DFT results

* amorphous indium gallium oxide with an atomic In:Ga ratio of 1:1, O atom (bonded to 3 In and 1 Ga; to 3 In without the defect; 2.85 Å from the defect) at interstitial H (charge +1; as a hydroxyl; nearest metals Ga at 2.5 Å, In at 2.6 Å, Ga at 2.6 Å, Ga at 2.7 Å and In at 2.8 Å): r²SCAN (remark: such values missed their lab check; a learned potential made the glass; includes a lasting rearrangement of the glass) quadrupole coupling C_Q of ¹⁷O 1.97 MHz, field-gradient asymmetry η 0.48
* amorphous phase of In-Ga-Zn-O with 5:1:6 cation stoichiometry, O atom (bonded to 1 In and 3 Zn; 2.63 Å from the defect) at an O vacancy with one H 2.1 Å away (charge -1; as H on metal; the missing O was bonded to 2 In and 2 Zn; the metals nearest to the vacant site are In at 1.4 Å, Zn at 2.2 Å, Zn at 2.6 Å, Zn at 2.7 Å and In at 2.7 Å): r²SCAN (remark: such values missed their lab check; a learned potential made the glass; the structure isn't a minimum in HSE06; it may ionize in a larger cell; metals trap two of the electrons, and in HSE06 such forms are almost never as stable as charge +1) quadrupole coupling C_Q of ¹⁷O -1.45 MHz, field-gradient asymmetry η 0.76
* amorphous Ga-Zn oxide (Ga:Zn = 1:5), O atom (bonded to 1 Ga and 2 Zn; to 1 Ga and 3 Zn without the defect; 3.06 Å from the defect) at an O vacancy with one H 2.8 Å away (charge -1; as H on metal; the missing O was bonded to 1 Ga and 2 Zn; the metals nearest to the vacant site are Zn at 1.5 Å, Ga at 1.6 Å, Zn at 1.9 Å, Zn at 3.2 Å and Zn at 3.5 Å): LAK on r2SCAN geometries (remark: such values missed their lab check; a learned potential made the glass; metals trap two of the electrons, and in HSE06 such forms are almost never as stable as charge +1) quadrupole coupling C_Q of ¹⁷O 4.82 MHz
* amorphous indium zinc oxide with an atomic In:Zn ratio of 2:1, O atom (bonded to 3 In and 1 Zn; 2.74 Å from the defect) at an O vacancy with one H 2.5 Å away (charge -1; as H on metal; the missing O was bonded to 4 In; the metals nearest to the vacant site are In at 1.6 Å, In at 1.9 Å, In at 2.4 Å, In at 2.6 Å and Zn at 3.6 Å): LAK on r2SCAN geometries (remark: such values missed their lab check; a learned potential made the glass; it may ionize in a larger cell; metals trap two of the electrons, and in HSE06 such forms are almost never as stable as charge +1) quadrupole coupling C_Q of ¹⁷O -2.92 MHz